{"compound": "cobalt aluminum germanide Co2AlGe2", "space_group": "No. 164", "method": "r²SCAN", "plasma energy [eV]": 4.07, "rms Fermi velocity ⟨v_F²⟩^(1/2) [×10⁵ m/s]": 5.03, "electrical resistivity times electron MFP [×10⁻¹⁶ Ω m²]": 15.4, "min. plasma freq. [eV]": 3.37, "maximum plasma frequency [eV]": 4.37, "resistivity–mean free path product along the best axis [×10⁻¹⁶ Ω m²]": 13.3}
{"compound": "Mg-Mn-Ga compound MgMnGa2", "space_group": "No. 123", "method": "r²SCAN", "plasma energy [eV]": 5.38, "rms Fermi velocity ⟨v_F²⟩^(1/2) [×10⁵ m/s]": 7.69, "electrical resistivity times electron MFP [×10⁻¹⁶ Ω m²]": 13.9, "min. plasma freq. [eV]": 4.33, "maximum plasma frequency [eV]": 5.83, "resistivity–mean free path product along the best axis [×10⁻¹⁶ Ω m²]": 12.1}
{"compound": "Nb-Rh-Pt compound NbRh6Pt2", "space_group": "No. 12", "method": "r²SCAN", "plasma energy [eV]": 4.29, "rms Fermi velocity ⟨v_F²⟩^(1/2) [×10⁵ m/s]": 3.19, "electrical resistivity times electron MFP [×10⁻¹⁶ Ω m²]": 9.51, "min. plasma freq. [eV]": 4.09, "maximum plasma frequency [eV]": 4.40, "resistivity–mean free path product along the best axis [×10⁻¹⁶ Ω m²]": 8.94}
{"compound": "Rh-Zn compound RhZn6", "space_group": "No. 225", "method": "r²SCAN", "plasma energy [eV]": 4.42, "rms Fermi velocity ⟨v_F²⟩^(1/2) [×10⁵ m/s]": 6.30, "electrical resistivity times electron MFP [×10⁻¹⁶ Ω m²]": 17.1}
{"compound": "La-Pd-Sn compound La4Pd2Sn5", "space_group": "No. 12", "method": "r²SCAN", "plasma energy [eV]": 2.78, "rms Fermi velocity ⟨v_F²⟩^(1/2) [×10⁵ m/s]": 4.05, "electrical resistivity times electron MFP [×10⁻¹⁶ Ω m²]": 27.5, "min. plasma freq. [eV]": 1.72, "maximum plasma frequency [eV]": 3.54, "resistivity–mean free path product along the best axis [×10⁻¹⁶ Ω m²]": 17.1}
{"compound": "Hf-Ti-Sn compound Hf2Ti3Sn", "space_group": "No. 69", "method": "r²SCAN", "plasma energy [eV]": 1.84, "rms Fermi velocity ⟨v_F²⟩^(1/2) [×10⁵ m/s]": 2.05, "electrical resistivity times electron MFP [×10⁻¹⁶ Ω m²]": 32.7, "min. plasma freq. [eV]": 1.57, "maximum plasma frequency [eV]": 2.08, "resistivity–mean free path product along the best axis [×10⁻¹⁶ Ω m²]": 28.4}
{"compound": "Fe-Ir compound Fe3Ir", "space_group": "No. 225", "method": "r²SCAN", "plasma energy [eV]": 5.58, "rms Fermi velocity ⟨v_F²⟩^(1/2) [×10⁵ m/s]": 7.27, "electrical resistivity times electron MFP [×10⁻¹⁶ Ω m²]": 12.8, "transport spin polarization P_t [%]": 39}
{"compound": "copper iron selenide CuFeSe4", "space_group": "No. 14", "method": "r²SCAN", "plasma energy [eV]": 2.30, "rms Fermi velocity ⟨v_F²⟩^(1/2) [×10⁵ m/s]": 2.85, "electrical resistivity times electron MFP [×10⁻¹⁶ Ω m²]": 29.1, "min. plasma freq. [eV]": 2.09, "maximum plasma frequency [eV]": 2.43, "resistivity–mean free path product along the best axis [×10⁻¹⁶ Ω m²]": 26.1}
{"compound": "Zr-Ti-Rh compound Zr4TiRh5", "space_group": "No. 123", "method": "r²SCAN", "plasma energy [eV]": 4.72, "rms Fermi velocity ⟨v_F²⟩^(1/2) [×10⁵ m/s]": 3.57, "electrical resistivity times electron MFP [×10⁻¹⁶ Ω m²]": 8.69, "min. plasma freq. [eV]": 4.36, "maximum plasma frequency [eV]": 4.89, "resistivity–mean free path product along the best axis [×10⁻¹⁶ Ω m²]": 7.99}
{"compound": "molybdenum aluminum germanide Mo12AlGe3", "space_group": "No. 47", "method": "r²SCAN", "plasma energy [eV]": 5.14, "rms Fermi velocity ⟨v_F²⟩^(1/2) [×10⁵ m/s]": 5.70, "electrical resistivity times electron MFP [×10⁻¹⁶ Ω m²]": 10.9, "min. plasma freq. [eV]": 4.93, "maximum plasma frequency [eV]": 5.25, "resistivity–mean free path product along the best axis [×10⁻¹⁶ Ω m²]": 10.3}
{"compound": "yttrium aluminum nitride Y3AlN2", "space_group": "No. 194", "method": "r²SCAN", "plasma energy [eV]": 3.65, "rms Fermi velocity ⟨v_F²⟩^(1/2) [×10⁵ m/s]": 5.16, "electrical resistivity times electron MFP [×10⁻¹⁶ Ω m²]": 19.6, "min. plasma freq. [eV]": 1.20, "maximum plasma frequency [eV]": 4.40, "resistivity–mean free path product along the best axis [×10⁻¹⁶ Ω m²]": 13.8}
{"compound": "LaMg6Ag4", "space_group": "P-6m2", "method": "r²SCAN", "plasma energy [eV]": 4.66, "rms Fermi velocity ⟨v_F²⟩^(1/2) [×10⁵ m/s]": 5.84, "electrical resistivity times electron MFP [×10⁻¹⁶ Ω m²]": 14.6, "min. plasma freq. [eV]": 3.99, "maximum plasma frequency [eV]": 5.77, "resistivity–mean free path product along the best axis [×10⁻¹⁶ Ω m²]": 9.76}
{"compound": "CeCuAl3", "space_group": "I4mm", "method": "r²SCAN", "plasma energy [eV]": 3.04, "rms Fermi velocity ⟨v_F²⟩^(1/2) [×10⁵ m/s]": 4.41, "electrical resistivity times electron MFP [×10⁻¹⁶ Ω m²]": 24.4, "min. plasma freq. [eV]": 2.76, "maximum plasma frequency [eV]": 3.16, "resistivity–mean free path product along the best axis [×10⁻¹⁶ Ω m²]": 22.3}
{"compound": "Sc-Ag-Au compound Sc2AgAu", "space_group": "No. 123", "method": "r²SCAN", "plasma energy [eV]": 5.19, "rms Fermi velocity ⟨v_F²⟩^(1/2) [×10⁵ m/s]": 5.54, "electrical resistivity times electron MFP [×10⁻¹⁶ Ω m²]": 10.5, "min. plasma freq. [eV]": 5.08, "maximum plasma frequency [eV]": 5.40, "resistivity–mean free path product along the best axis [×10⁻¹⁶ Ω m²]": 9.79}
{"compound": "lanthanum yttrium antimonide La2YSb3", "space_group": "No. 164", "method": "r2SCAN+rVV10", "plasma energy [eV]": 1.40, "rms Fermi velocity ⟨v_F²⟩^(1/2) [×10⁵ m/s]": 5.12, "electrical resistivity times electron MFP [×10⁻¹⁶ Ω m²]": 131, "min. plasma freq. [eV]": 1.38, "maximum plasma frequency [eV]": 1.41, "resistivity–mean free path product along the best axis [×10⁻¹⁶ Ω m²]": 130}
{"compound": "TmMn2Ge2", "space_group": "I4/mmm", "method": "r²SCAN", "plasma energy [eV]": 1.76, "rms Fermi velocity ⟨v_F²⟩^(1/2) [×10⁵ m/s]": 1.92, "electrical resistivity times electron MFP [×10⁻¹⁶ Ω m²]": 35.1, "min. plasma freq. [eV]": 1.62, "maximum plasma frequency [eV]": 2.02, "resistivity–mean free path product along the best axis [×10⁻¹⁶ Ω m²]": 33.9}
{"compound": "uranium molybdenum silicide U2Mo3Si4", "space_group": "No. 14", "method": "r²SCAN", "plasma energy [eV]": 1.80, "rms Fermi velocity ⟨v_F²⟩^(1/2) [×10⁵ m/s]": 1.82, "electrical resistivity times electron MFP [×10⁻¹⁶ Ω m²]": 30.3, "min. plasma freq. [eV]": 1.70, "maximum plasma frequency [eV]": 1.93, "resistivity–mean free path product along the best axis [×10⁻¹⁶ Ω m²]": 28.6}
{"compound": "La2Ni3RhSn4", "space_group": "P-4m2", "method": "r²SCAN", "plasma energy [eV]": 3.93, "rms Fermi velocity ⟨v_F²⟩^(1/2) [×10⁵ m/s]": 4.71, "electrical resistivity times electron MFP [×10⁻¹⁶ Ω m²]": 15.7, "min. plasma freq. [eV]": 3.22, "maximum plasma frequency [eV]": 4.24, "resistivity–mean free path product along the best axis [×10⁻¹⁶ Ω m²]": 13.4}
{"compound": "thallium europium sulfide TlEuS2", "space_group": "No. 166", "method": "r2SCAN+rVV10", "plasma energy [eV]": 1.13, "rms Fermi velocity ⟨v_F²⟩^(1/2) [×10⁵ m/s]": 1.37, "electrical resistivity times electron MFP [×10⁻¹⁶ Ω m²]": 56.2, "min. plasma freq. [eV]": 0.60, "maximum plasma frequency [eV]": 1.32, "resistivity–mean free path product along the best axis [×10⁻¹⁶ Ω m²]": 41.4}
{"compound": "Ca-Pd-Zn-Ga compound Ca2PdZn4Ga3", "space_group": "No. 115", "method": "r²SCAN", "plasma energy [eV]": 5.22, "rms Fermi velocity ⟨v_F²⟩^(1/2) [×10⁵ m/s]": 7.43, "electrical resistivity times electron MFP [×10⁻¹⁶ Ω m²]": 14.2, "min. plasma freq. [eV]": 4.02, "maximum plasma frequency [eV]": 5.73, "resistivity–mean free path product along the best axis [×10⁻¹⁶ Ω m²]": 11.7}
{"compound": "Sc4CuC2Bi", "space_group": "P-6m2", "method": "r²SCAN", "plasma energy [eV]": 3.97, "rms Fermi velocity ⟨v_F²⟩^(1/2) [×10⁵ m/s]": 5.47, "electrical resistivity times electron MFP [×10⁻¹⁶ Ω m²]": 20.7, "min. plasma freq. [eV]": 0.86, "maximum plasma frequency [eV]": 4.82, "resistivity–mean free path product along the best axis [×10⁻¹⁶ Ω m²]": 14.2}
{"compound": "MnCoAs2", "space_group": "Pmc21", "method": "r²SCAN", "plasma energy [eV]": 2.27, "rms Fermi velocity ⟨v_F²⟩^(1/2) [×10⁵ m/s]": 2.37, "electrical resistivity times electron MFP [×10⁻¹⁶ Ω m²]": 24.4, "min. plasma freq. [eV]": 1.54, "maximum plasma frequency [eV]": 3.15, "resistivity–mean free path product along the best axis [×10⁻¹⁶ Ω m²]": 13.5}
{"compound": "HfZr2NiRu2Al3", "space_group": "Amm2", "method": "r²SCAN", "plasma energy [eV]": 3.26, "rms Fermi velocity ⟨v_F²⟩^(1/2) [×10⁵ m/s]": 3.34, "electrical resistivity times electron MFP [×10⁻¹⁶ Ω m²]": 16.7, "min. plasma freq. [eV]": 2.19, "maximum plasma frequency [eV]": 4.71, "resistivity–mean free path product along the best axis [×10⁻¹⁶ Ω m²]": 8.08}
{"compound": "Fe-Ni-Ir compound FeNi5Ir2", "space_group": "No. 55", "method": "r²SCAN", "plasma energy [eV]": 5.08, "rms Fermi velocity ⟨v_F²⟩^(1/2) [×10⁵ m/s]": 3.58, "electrical resistivity times electron MFP [×10⁻¹⁶ Ω m²]": 8.62, "min. plasma freq. [eV]": 4.89, "maximum plasma frequency [eV]": 5.27, "resistivity–mean free path product along the best axis [×10⁻¹⁶ Ω m²]": 7.66}